Calculated properties

We ran r2SCAN on interstitial H near the interfaces of ZrO2 on an interfacial SiO2 layer on Si(001) (1.4 Angstrom into the amorphous SiO2 layer from interface 2, the first SiO2–ZrO2 interface, bonded to 1 O at charge +1, to 3 Zr at charge -1) (remark: one site in one model; shallow levels aren't counted; its depth differs with its charge) and found that its stable charge with the Fermi level at the VBM of Si is 1 e and its stable charge with the Fermi level at the CBM of Si is -1 e.
We ran HISS on a Si vacancy near the interface of Si3N4 on Si(111) (7.0 Å into the Si from interface 1, at a site bonded to 4 Si) (remark: one site in one model; shallow levels aren't counted) and found that its stable charge with the Fermi level at the VBM of Si is 2 e and its stable charge with the Fermi level at the CBM of Si is -1 e.
When interstitial hydrogen near the interface between SiO2 and Si(110) (depth of 5.2 Å in amorphous SiO2 from interface 2, 1 O neighbor(s) in charge state +1, 1 Si neighbor(s) in charge state -1) is calculated with TASK (remark: one site in one model; shallow levels aren't counted; its depth differs with its charge), the stable charge with the Fermi level at the VBM of Si is 1 e and the stable charge with the Fermi level at the CBM of Si is -1 e.
When substitutional Hf on the Si site near the Si(001) surface covered with HfO2 (2.7 Å into the Si from interface 2, the lower (001) face of Si against HfO2, at a site bonded to 4 Si) is calculated with HISS (remark: one site in one model; shallow levels aren't counted), the stable charge with the Fermi level at the VBM of Si is 1 e and the stable charge with the Fermi level at the CBM of Si is 0.00 e.